DFT results

| Crystal | System | Method | Remark | Result |
|---|---|---|---|---|
| amorphous phase of In-Ga-Zn-O with 2:3:1 cation stoichiometry | O atom (bonded to 1 In and 2 Ga at 1.85 to 2.19 Å), defect-free quenched configuration #3 | r2SCAN with semicore states | such values missed their lab check; a learned potential made the glass | ¹⁷O quadrupolar coupling constant C_Q 5.78 MHz |
| amorphous phase of In-Ga-Zn-O with 1:4:1 cation stoichiometry | O atom (bonded to 2 In and 1 Ga at 1.87 to 2.16 Å), defect-free quenched configuration #6 | r2SCAN with semicore states | such values missed their lab check; a learned potential made the glass | ¹⁷O quadrupolar coupling constant C_Q 5.52 MHz |
| amorphous Ga-Zn oxide (Ga:Zn = 1:2) | O atom (bonded to 1 Ga and 3 Zn; 3.16 Å from the defect) at an O vacancy with one H 2.8 Å away (charge -1; as H on metal; the missing O was bonded to 3 Ga; the metals nearest to the vacant site are Ga at 1.5 Å, Ga at 1.6 Å, Ga at 2.5 Å, Zn at 3.3 Å and Zn at 3.7 Å) | HSE06 on r2SCAN geometries | such values missed their lab check; a learned potential made the glass; metals trap two of the electrons, and in HSE06 such forms are almost never as stable as charge +1 | ¹⁷O quadrupolar coupling constant C_Q -1.78 MHz |
| amorphous In-Ga-Zn oxide (In:Ga:Zn = 2:1:1) | O atom (bonded to 2 In, 1 Ga and 1 Zn at 1.91 to 2.21 Å), defect-free, quenched sample 8 | r2SCAN with semicore states | such values missed their lab check; a learned potential made the glass; the sign means little, as η is near 1 | ¹⁷O quadrupolar coupling constant C_Q -2.92 MHz |
| amorphous indium-gallium oxide (2:1 In:Ga) | O atom (bonded to 4 In; 3.47 Å from the defect) at interstitial H (charge -1; as a hydroxyl; nearest metals In at 2.6 Å, In at 2.8 Å, In at 2.8 Å, In at 2.8 Å and Ga at 2.8 Å) | r²SCAN | such values missed their lab check; a learned potential made the glass; metals trap two of the electrons, and in HSE06 such forms are almost never as stable as charge +1; includes a lasting rearrangement of the glass | ¹⁷O quadrupolar coupling constant C_Q 3.81 MHz; electric-field-gradient (EFG) asymmetry η 0.62 |
| amorphous indium-zinc oxide (1:1 In:Zn) | O atom (bonded to 3 In; 3.49 Å from the defect) at an O vacancy holding one H (charge +1; as H on metal; the missing O was bonded to 3 In and 1 Zn; nearest metals Zn at 1.8 Å, In at 2.2 Å, In at 2.3 Å, In at 2.8 Å and In at 2.9 Å) | r²SCAN | such values missed their lab check; a learned potential made the glass | ¹⁷O quadrupolar coupling constant C_Q 5.69 MHz; electric-field-gradient (EFG) asymmetry η 0.47 |
| amorphous In-Ga-Zn oxide (In:Ga:Zn = 3:2:1) | O atom (bonded to 3 In and 1 Zn; 2.48 Å from the defect) at an O vacancy (charge +2; the missing O was bonded to 1 In, 1 Ga and 2 Zn; nearest metals Ga at 2.3 Å, Zn at 2.3 Å, Zn at 2.5 Å, In at 2.6 Å and Zn at 3.1 Å) | r²SCAN | such values missed their lab check; a learned potential made the glass | ¹⁷O quadrupolar coupling constant C_Q -1.98 MHz; electric-field-gradient (EFG) asymmetry η 0.65 |
| amorphous indium-zinc oxide (5:1 In:Zn) | O atom (bonded to 3 In and 1 Zn; 3.32 Å from the defect) at interstitial H (charge +1; as a hydroxyl; nearest metals In at 2.7 Å, Zn at 2.7 Å, In at 2.8 Å, In at 2.9 Å and In at 3.2 Å) | r²SCAN | such values missed their lab check; a learned potential made the glass; includes a lasting rearrangement of the glass | ¹⁷O quadrupolar coupling constant C_Q 2.33 MHz; electric-field-gradient (EFG) asymmetry η 0.41 |
| amorphous In-Ga-Zn oxide (In:Ga:Zn = 3:1:1) | O atom (bonded to 4 In; 3.02 Å from the defect) at an O vacancy (charge +2; the missing O was bonded to 1 In, 1 Ga and 1 Zn; nearest metals In at 2.1 Å, Ga at 2.1 Å, Zn at 2.4 Å, In at 3.2 Å and Ga at 3.3 Å) | HSE06 on r2SCAN geometries | such values missed their lab check; a learned potential made the glass | ¹⁷O quadrupolar coupling constant C_Q 3.46 MHz |
| amorphous gallium-zinc oxide (1:5 Ga:Zn) | O atom (bonded to 1 Ga and 3 Zn; to 1 Ga and 2 Zn without the defect; 2.89 Å from the defect) at an O vacancy holding one H (charge +1; as H on metal; the missing O was bonded to 4 Zn; nearest metals Zn at 1.6 Å, Zn at 2.0 Å, Zn at 2.1 Å, Zn at 2.9 Å and Zn at 3.5 Å) | LAK on r2SCAN geometries | such values missed their lab check; a learned potential made the glass | ¹⁷O quadrupolar coupling constant C_Q 3.58 MHz |
| amorphous indium-gallium oxide (1:5 In:Ga) | O atom (bonded to 3 Ga; 2.70 Å from the defect) at an O vacancy holding one H (charge -1; as H on metal; the missing O was bonded to 1 In and 2 Ga; nearest metals Ga at 1.4 Å, Ga at 1.6 Å, In at 2.4 Å, Ga at 2.8 Å and Ga at 3.4 Å) | HSE06 on r2SCAN geometries | such values missed their lab check; a learned potential made the glass; metals trap two of the electrons, and in HSE06 such forms are almost never as stable as charge +1 | ¹⁷O quadrupolar coupling constant C_Q 6.03 MHz |
| amorphous gallium-zinc oxide (5:1 Ga:Zn) | O atom (bonded to 3 Ga at 1.86 to 1.99 Å), defect-free quenched configuration #5 | r2SCAN with semicore states | such values missed their lab check; a learned potential made the glass | ¹⁷O quadrupolar coupling constant C_Q 5.74 MHz |
| Ga2O3 in the amorphous phase | O atom (bonded to 3 Ga; 2.55 Å from the defect) at an O vacancy (charge +2; the missing O was bonded to 3 Ga; nearest metals Ga at 2.4 Å, Ga at 2.5 Å, Ga at 2.7 Å, Ga at 3.1 Å and Ga at 3.7 Å) | LAK on r2SCAN geometries | such values missed their lab check; a learned potential made the glass; includes a lasting rearrangement of the glass | ¹⁷O quadrupolar coupling constant C_Q 6.32 MHz |
| amorphous indium-gallium oxide (1:2 In:Ga) | O atom (bonded to 2 In and 1 Ga; 2.79 Å from the defect) at interstitial H (charge -1; as H on metal; nearest metals Ga at 1.6 Å, In at 1.9 Å, Ga at 2.9 Å, Ga at 3.3 Å and In at 3.6 Å) | r²SCAN | such values missed their lab check; a learned potential made the glass; usually not the lowest form at this charge | ¹⁷O quadrupolar coupling constant C_Q 6.13 MHz; electric-field-gradient (EFG) asymmetry η 0.38 |
| amorphous In2O3 | O atom (bonded to 3 In; to 4 In without the defect; 3.06 Å from the defect) at an O vacancy holding two H (charge 0; as two H on metals; the missing O was bonded to 4 In; nearest metals In at 2.1 Å, In at 2.2 Å, In at 2.4 Å, In at 2.9 Å and In at 3.9 Å) | LAK on r2SCAN geometries | such values missed their lab check; a learned potential made the glass | ¹⁷O quadrupolar coupling constant C_Q 4.58 MHz |
| amorphous indium-zinc oxide (2:1 In:Zn) | O atom (bonded to 2 In and 1 Zn at 2.03 to 2.11 Å), defect-free quenched configuration #3 | LAK on r2SCAN geometries | such values missed their lab check; a learned potential made the glass | ¹⁷O quadrupolar coupling constant C_Q 4.92 MHz |